Measurements on AlSb (F-43m) find an electronic permittivity of 10.2 (optical dielectric constant) and a refractive index of 3.2 (cubic, at 5000 nm). Calculations on aluminum antimonide (AlSb) (space group F-43m) with DFT-PBE (remark: doubtful) yield an orientationally averaged electronic relative permittivity ε$_r$,∞ of 12.16 and a n$_∞$ (orientational average) of 3.487. With DFT (r2SCAN), we obtain for spinel magnesium thioaluminate an orientationally averaged electronic relative permittivity ε$_r$,∞ of 5.076. With DFT-PBE, we obtain for InAl$_3$O$_6$ (space group R3) an orientationally averaged electronic relative permittivity ε$_r$,∞ of 3.707. With DFT-PBEsol, we obtain for ZrSiC2 (space group P63mc) (remark: doubtful) an orientationally averaged electronic relative permittivity ε$_r$,∞ of 14.55 and a n$_∞$ (orientational average) of 3.815. With DFT-PBEsol, we obtain for ScNbO4 (space group Cmmm) an orientationally averaged electronic relative permittivity ε$_r$,∞ of 5.827 and a n$_∞$ (orientational average) of 2.414. With DFT-PBEsol, we obtain for Li$_4$Mg$_4$AsP$_3$ (space group P-43m) (remark: doubtful) an orientationally averaged electronic relative permittivity ε$_r$,∞ of 7.226 and a n$_∞$ (orientational average) of 2.688. Calculations on Cu$_3$TaSeS$_3$ (space group R3m) with DFT-PBEsol yield an orientationally averaged electronic relative permittivity ε$_r$,∞ of 6.756 and a n$_∞$ (orientational average) of 2.599. Calculations on Ca$_4$SnPbO$_8$ (space group P2/m) with DFT-PBE yield an orientationally averaged electronic relative permittivity ε$_r$,∞ of 4.324 and a n$_∞$ (orientational average) of 2.079.